Task: estimate the rMS-RPBEl result for orthorhombic Cr5Co (space group Cmmm) (remark: doubtful).
Answer: theoretical VBM–CBM gap 0.0 eV

Q: What does HSE12+SOC give for Zn2SbTi3O8 (space group R-3m) (-1% biaxial strain in the (10-10) plane)?
A: The theoretical VBM–CBM gap is 0.0 eV.

Task: estimate the HSE06 result for GeC (space group P3m1) (at 4 GPa).
Answer: theoretical VBM–CBM gap 2.8 eV

Task: estimate the HSEsol result for TaNbPd4 (space group Cmmm) (-2% biaxial strain in the (001) plane).
Answer: theoretical VBM–CBM gap 0.0 eV